First-principles data

GGA-PBEsol run on hafnium molybdenum boride (Hf2MoB6) (P6/mmm) finished: enthalpy of formation = -0.82 eV/atom
r²SCAN run on yttrium copper antimonide (YCuSb) (F-43m) finished: enthalpy of formation = -0.66 eV/atom
r²SCAN run on Pr2Co2Si2I (P-4m2) finished: volume = 23.1 Å³/atom
r²SCAN run on BN: monolayer hexagonal BN with 2 C and 2 O added, structure 7c6a8a finished: energy relative to the starting structure = -1.88 eV
r2SCAN+rVV10 run on La3ScSb2 (P-4m2), (001) surface finished: work function = 2.42 eV
GGA-PBE run on intermetallic Lu2Os (I4/mcm) finished: volume = 22.9 Å³/atom
r2SCAN+rVV10 run on alphaII-vanadyl phosphate finished: mass per unit volume = 3.41 g/cm³, E_hull (compound itself excluded from the hull) = 21 meV atom⁻¹, atomization energy per atom = 5.70 eV/atom
r2SCAN run on Al-doped 4H-SiC (10^18.9 cm⁻³) grown at 2200 °C with an anion share of 0.8 (remark: in holes, at the solubility limit) finished: log₁₀(doping limit/cm⁻³) = 20.62